DFT results

When the (110) face of L10 TiGa (thickness t = 9.8 Å) is calculated with PW91, the density of states within about 0.2 eV of the Fermi level is 0.808 states/eV per atom.
When Li9BiSb2 (Immm) is calculated with DFT-r2SCAN, the density is 3.973 g/cm³, the mean distance to the nearest neighbour is 2.841 Å, the lattice constant a is 4.669 Å, the lattice constant b is 6.585 Å, the lattice constant c is 14.00 Å and the mean distance from Bi to its 8 nearest neighbours is 2.886 Å.
When a neutral vacancy on the I sublattice in orthorhombic BiSeI (bismuth selenoiodide) (Pnma, #62) (24-site supercell, all Δμ = 0 relative to the elemental phases) is calculated with DFT (LDA) (remark: doubtful: it includes the strain energy of another functional's geometry), the formation energy is 2.5 eV.
Experimentally, SnS2 (P-3m1) has an electron affinity of 4.16 eV (single crystal, 300 K, slight surface contamination, possible band bending, XPS and IPES). We ran HSE06@PBE on a nanosheet of 4H-tin(IV) sulfide (2-layer slab) and found that its electron affinity is 5.0 eV.